DFT results

[optPBE-vdW] Ba3Cu2O6 (barium copper oxide) (space group No. 139) (remark: doubtful: it includes the strain energy of another functional's geometry): heat of formation = -1.9 eV atom⁻¹
[MS-B86bl] TiCu4GeSe6 (space group No. 8) (remark: doubtful: it includes the strain energy of another functional's geometry): heat of formation = -0.3 eV atom⁻¹
[DFT (PBEsol)] Cu7Zn2 intermetallic (space group No. 189): heat of formation = 0.0 eV atom⁻¹
[DFT (PBEsol)] HfZr2NbN4 (hafnium zirconium niobium nitride) (space group No. 166): heat of formation = -1.7 eV atom⁻¹
[MACE-MPA-0 (machine-learned potential)] Au2BaGeS2Se2 (space group No. 18): heat of formation = -0.7 eV atom⁻¹
[DFT-LDA] Ta4Sc2LuYO16 (space group No. 5) (remark: doubtful: it includes the strain energy of another functional's geometry): heat of formation = -3.6 eV atom⁻¹
[r2SCAN+SOC] MgPt3Ga3 intermetallic (space group No. 148) (remark: doubtful: it includes the strain energy of another functional's geometry): heat of formation = -0.7 eV atom⁻¹
[DFT-LDA] ZrNbFe2As2 (zirconium niobium iron arsenide) (space group No. 31) (remark: doubtful: it includes the strain energy of another functional's geometry): heat of formation = -0.8 eV atom⁻¹
[rev-vdW-DF2] CsPdBr3 (cesium palladium bromide) (space group No. 12) (remark: doubtful: it includes the strain energy of another functional's geometry): heat of formation = -1.1 eV atom⁻¹
[SCAN] PdBiTe (palladium bismuth telluride) (space group No. 198) (remark: doubtful: it includes the strain energy of another functional's geometry): heat of formation = -0.3 eV atom⁻¹
[optPBE-vdW] CoCuCrS4 (space group P222): heat of formation = -0.5 eV atom⁻¹
[MS-B86bl] V3GaO8 (vanadium gallium oxide) (space group No. 8) (remark: doubtful: it includes the strain energy of another functional's geometry): heat of formation = -2.1 eV atom⁻¹
[DFT (PBEsol)] Ba4MgZnBi4 intermetallic (space group No. 23): heat of formation = -0.8 eV atom⁻¹
[rev-vdW-DF2] Ta2PdS4Se2 (space group No. 12): heat of formation = -0.9 eV atom⁻¹
[HSE06 hybrid DFT] AgSbSe (space group Pnma) (remark: doubtful: it includes the strain energy of another functional's geometry): heat of formation = -0.2 eV atom⁻¹
[TM] SrGaAlS4 (strontium gallium aluminum sulfide) (space group No. 125) (remark: doubtful: it includes the strain energy of another functional's geometry): heat of formation = -1.4 eV atom⁻¹
[HSE06 hybrid DFT] Ru4Ag2CuNi5 intermetallic (space group No. 8) (remark: doubtful: it includes the strain energy of another functional's geometry): heat of formation = 0.3 eV atom⁻¹
[HSE06 hybrid DFT] La4SnPbGe4 (lanthanum tin lead germanide) (space group No. 83) (remark: doubtful: it includes the strain energy of another functional's geometry): heat of formation = -0.9 eV atom⁻¹
[SevenNet-0 (machine-learned potential)] CaAu2AgAl2 (space group P-3m1): heat of formation = -0.5 eV atom⁻¹
[HSE06 hybrid DFT] h-tungstia (space group No. 193) (remark: doubtful: it includes the strain energy of another functional's geometry): heat of formation = -2.1 eV atom⁻¹; vs observed: WO3 (P21/c): formation enthalpy -200.84 kcal/mol (298 K)
[r2SCAN meta-GGA] Ag2GeSiTe4 (space group No. 42): heat of formation = 0.0 eV atom⁻¹
[SevenNet-0 (machine-learned potential)] WAg intermetallic (space group No. 67) (remark: doubtful: it relaxed to a cell whose proportions differ from the given one's by over 8%): heat of formation = 0.4 eV atom⁻¹
[r2SCAN meta-GGA] Sc4PdNi2Zn intermetallic (space group No. 166): heat of formation = -0.6 eV atom⁻¹
[SCAN+rVV10] V2WMo2 intermetallic (space group No. 166) (remark: doubtful: it includes the strain energy of another functional's geometry): heat of formation = -0.1 eV atom⁻¹
[vdW-DF-C09] HgZnSTe (space group Cm): heat of formation = -0.3 eV atom⁻¹
[rVV10] W2VSnS8 (tungsten vanadium tin sulfide) (space group No. 44): heat of formation = -0.7 eV atom⁻¹
[mBEEF] Y3ScAl4 (space group P4/mmm) (remark: doubtful: it includes the strain energy of another functional's geometry): heat of formation = -0.5 eV atom⁻¹
[vdW-DF2] HfTiCu (space group I4mm) (remark: doubtful: it includes the strain energy of another functional's geometry): heat of formation = -0.1 eV atom⁻¹
[r2SCAN meta-GGA] RuRh intermetallic (space group No. 164): heat of formation = 0.0 eV atom⁻¹
[r2SCAN+D3(BJ)-ATM+SOC] Al3ScCu4Sr4N4 (space group No. 107) (remark: doubtful: it includes the strain energy of another functional's geometry): heat of formation = -0.6 eV atom⁻¹
[r2SCAN+D3(BJ)] As4S3Te3 (space group No. 8) (remark: doubtful: it includes the strain energy of another functional's geometry): heat of formation = 0.0 eV atom⁻¹
[MS1] Ge5Si (space group No. 157): heat of formation = 0.0 eV atom⁻¹